- *SiH$_3$N(CH$_3$)$_2$ → *SiH$_2$N(CH$_3$)$_2$ + *H on the Si/Ti-terminated Ti$_5$Si$_3$(0001) facet: r2SCAN+rVV10//rev-vdW-DF2 (remark: not checked against measurements; run without spin, with rev-vdW-DF2's change with spin added; the program warned about an electronic state) reaction energy E$_{rxn}$, non-interacting separate adsorbates -1.26 eV
- the reaction CH3CHO* → CH3CO* + H* on Al/Ru-terminated RuAl(110): r2SCAN+rVV10//rev-vdW-DF2 (remark: not checked against measurements; the slab's lower magnetic state isn't used) reaction energy E$_{rxn}$, non-interacting separate adsorbates -0.70 eV
- otherwise clean Ge(001)-2×1, reaction SH* → S* + H* (decomposition of an adsorbed fragment; the group's H moves to a surface Ge atom that is two bonds from its site, and its S atom bonds to a surface Ge atom that is bonded to its site) at the two atoms of one dimer (Ge-SH and Ge-H), 2.56 nm² cell: r2SCAN+rVV10 (remark: not checked against measurements) energy of reaction 0.00 eV
- reaction of adsorbed cyclo[C(CH$_2$O)CHCHCHCH] with adsorbed O to adsorbed cyclo[C(CHO)CHCHCHCH] and OH on Ir(100): RPBE//rev-vdW-DF2 (remark: not checked against measurements) reaction energy E$_{rxn}$, non-interacting separate adsorbates -0.14 eV